crystal  space group  theory  remark  ΔE_mix vs. Pm-3m UO3 and Pm-3m ReO3 [meV/atom]
O6 Re1 U1  P4/mmm, #123  MACE-MPA-0 (machine-learned potential)  -  82.95
O12 Re1 U3  Im-3m, #229  MACE-MPA-0 (machine-learned potential)  doubtful: the cell and its end members may not have kept one structure  41.19